Calculated properties

V_N–C_Si in beta-trisilicon tetranitride (P6_3/m, no. 176) (charge -2, spin 1/2, on the N site with 3 Si at a mean 1.74 Å, about C1 symmetry, nucleus: N with 2 Si at 1.62 Å, 2.71 Å from the atom with the most spin) was studied in r2SCAN on HSE06 geometries (remark: in a test radical the isotropic part was over 25% off the all-electron value), where its isotropic part of the nitrogen-14 hyperfine tensor equals 9.86 MHz and its axial part b of the ¹⁴N hyperfine interaction (A∥ = a_iso + 2b) equals 1.02 MHz.

H_i–N_O in sinoite (disilicon dinitride oxide) (charge +1, spin 1/2, about Cs symmetry, nucleus: N with 3 Si at 1.70 to 1.74 Å, 2.7 Å from the atom with the most spin, mean of 2 alike) was studied in PBEsol on HSE06 geometries, where its isotropic part of the nitrogen-14 hyperfine tensor equals 6.12 MHz, its axial part b of the ¹⁴N hyperfine interaction (A∥ = a_iso + 2b) equals 6.62 MHz, its quadrupolar coupling constant C_Q for nitrogen-14 equals -1.14 MHz and its net spin within the atom's Voronoi cell equals 0.130 electrons.